Computed values

GW (G₀W₀@PBE) predicts that In2AlAs3 (P3m1) has a computed E_g^dir of 0.662 eV. GGA-PBEsol predicts that a sheet of PtSSe (remark: doubtful) has an E_vac − E_VBM of 5.63 eV.